First-principles data

- α-Al₂O₃, Zn dopant on an Al site adjacent to an Y dopant on an Al site, charge 0, spin 1/2, about C1 symmetry, nucleus: Al with 6 O at 1.84 to 1.98 Å, 1.87 Å from the atom with the most spin: PBEsol on HSE06 geometries (remark: the isotropic part lacks core polarization) ²⁷Al Fermi contact coupling A_iso -14.9 MHz, ²⁷Al dipolar hyperfine coupling b (A∥ = a_iso + 2b) 0.67 MHz